DFT results

- diamond cubic Si (Fd-3m), Os interstitial, charge -1, spin 1/2, about D2d symmetry, nucleus: Os with 10 Si at 2.46 to 2.71 Å, part of the defect and with the most spin: r2SCAN on HSE06 geometries (remark: transition-metal guests' couplings missed their lab check; the orbital term is left out, and may be large; the isotropic part lacks core polarization; in a test radical the isotropic part was over 25% off the all-electron value) axial ¹⁸⁹Os hyperfine coupling b (A∥ = a + 2b) -22.4 MHz